First-principles data

Compound & Symmetry & Functional & Remark & Highest phonon wavenumber at q = 0 (without LO–TO splitting) [1/cm] \\
\hline
rhombohedral PdPtH6 (palladium platinum hydride) & R-3, rhombohedral & SevenNet-l3i5 (machine-learned potential) & without LO-TO splitting & 1523 \\